the reaction AlH2I* → AlHI* + H* on Al-terminated Ni2Al3(10-11) by RPBE//rev-vdW-DF2 (remark: this method puts whole depositions too far uphill) -> reaction energy (each species adsorbed separately) -0.14 eV
bare a-InGaZnO₄, F atom (in a molecule with no bond to the surface; bonded to C; one of 8 alike) of intact adsorbed octafluorocyclobutane, coverage 0.86 per nm² by PBEsol ΔSCF on r2SCAN+rVV10 geometries (remark: not checked against measurements; one small patch, and a learned potential made the glass) -> core-level F 1s binding-energy shift (relative to F bonded to C in gaseous C4F8) -0.85 eV
AlF surface species on a NiAl(100) slab with aluminum termination by rev-vdW-DF2 (remark: this method missed its lab check on binding energies) -> harmonic free energy of adsorption at 10 Pa (200 °C) -1.27 eV, harmonic free energy of adsorption at 10 Pa (300 °C) -1.03 eV, harmonic free energy of adsorption at 10 Pa (400 °C) -0.80 eV
Mo(PhEt)2 adsorbed on Mo(110) precovered with 4.6 NH per nm², 1.75 nm² cell, PhEt: ethylbenzene by RPBE//rev-vdW-DF2 (remark: the same calculation in rev-vdW-DF2 missed its lab check on clean surfaces) -> adsorption energy (negative if bound) 1.16 eV, change in adsorption energy from the clean surface (positive if weaker) 0.95 eV
amorphous In-Ga-Zn oxide (In:Ga:Zn = 4:1:1), nearest metal to an H on metal at interstitial H (charge -1) by HSE06 on r2SCAN geometries (remark: such values missed their lab check; a learned potential made the glass; some sites include a lasting rearrangement of the glass; most sites probably have a lower form) -> size of the quadrupole coupling C_Q of ⁶⁷Zn (mean over 10 sites where that is Zn) 25.7 MHz, size of the quadrupole coupling C_Q of ⁶⁷Zn (lowest of 10 sites where that is Zn) 18.1 MHz, size of the quadrupole coupling C_Q of ⁶⁷Zn (highest of 10 sites where that is Zn) 40.8 MHz, scatter (1σ) of the size of the quadrupole coupling C_Q of ⁶⁷Zn (over 10 sites where that is Zn) 7.4 MHz, size of the quadrupole coupling C_Q of ⁶⁷Zn (mean over the 7 sites where it's bonded to 3 O and 1 H) 26.6 MHz, size of the quadrupole coupling C_Q of ⁶⁷Zn (mean over the 3 sites where it's bonded to 4 O and 1 H) 23.4 MHz
second intermediate in the aqueous cleavage of the Si-O bond of SiF-O at a corner of the prism Si6O9, on the edge between its two triangles, whose other corners bear H (a cluster model of SiO2) by H3PO4, 3 further explicit waters, etchant at 1 mol/L, associative path; at this point: adduct by ωB97M-V/SMD//B3LYP-D4 -> Si-O Wiberg bond order (bond to the leaving group) 0.57, intrinsic atomic orbital charge on the central Si 1.86 e, intrinsic atomic orbital charge on the leaving O -0.99 e
Ir(111) (clean surface), ordered monolayer of the phosphonic acid C12H27O3P (R-PO(OH)2 → RPO3* + H2, R = dodecyl), 5.24 molecules per nm², 1 per cell by optB88-vdW on rev-vdW-DF2 geometries (remark: not checked against measurements; noisy by about 0.05 eV) -> work function of the uncoated surface 5.77 eV
wurtzite AlN co-doped with Zn (16.7% of cation sites) and Hf (16.7% of cation sites), (0001) film at +1% biaxial strain, one quasi-random Al32Zn8Hf8N48 cell, uniform polarization reversal through the layered hexagonal structure by DFT (LDA) (remark: the same calculation in r2SCAN+rVV10 missed its lab check; real films switch at far lower fields) -> intrinsic coercive field from the path's steepest slope (forward) 21.6 MV/cm, intrinsic coercive field from the path's steepest slope (backward) 21.4 MV/cm